Simulation summary

Q: What does RPBE//r²SCAN+rVV10 give for the reaction SiH3CH3(g) → SiH3* + CH3* (dissociative adsorption) at the two atoms of one dimer (bare Ge and bare Ge) on otherwise Cl-covered Ge(001)-2×1 (2.56 nm² cell) (remark: r2SCAN+rVV10 missed its lab check on barriers; a higher saddle may lie on the way)?
A: The activation energy from the adsorbed state is 1.64 eV, the ETS − E(separated reactants) is 1.65 eV and the Ea,rev is 2.41 eV.